DFT results

With PBEsol, we obtain for Hg4CdSe2Te3 (space group Imm2) (+1% biaxial strain in the (010) plane) an average volume per atom of 32.4 A^3/atom.
With HSE06, we obtain for Y2InSi (space group Amm2) (remark: doubtful: it includes the strain energy of another functional's geometry) a formation energy from the elements of -0.73 eV per atom.
Calculations on Cd₂HgMgSe₄ (space group I4̄2m) with PBEsol yield an elastic constant C13 of 44.85 GPa, an elastic constant C33 of 62.54 GPa, an elastic constant C44 of 21.86 GPa, a νH of 0.365, a longitudinal wave velocity of the polycrystalline aggregate of 3.504 km/s and a transverse wave speed cT in a polycrystalline solid of 1.615 km/s.
Calculations on AlB₄N₅ (space group I4̄m2) (+2% uniaxial strain along [110], other dimensions held) with GW (G0W0@r2SCAN) yield a calculated minimum vertical band gap of 5.230 eV.
Calculations on AuAgCuZn (space group F-43m) with MS2 yield a formation energy from the elements of -0.10 eV per atom.
Calculations on KLiS₂Sn (space group C2/m) with LDA (remark: doubtful: it includes the strain energy of another functional's geometry) yield a formation energy from the elements of -1.01 eV per atom.
Calculations on cubic Laves phase LaRu₂ with PBEsol yield a softest optical mode frequency at q = 0 (negative if unstable) of -53.07 cm^-1.
With rMS-RPBEl, we obtain for Cs₃I₂N₆Rb (space group P4) an electron effective mass of 0.77 mₑ.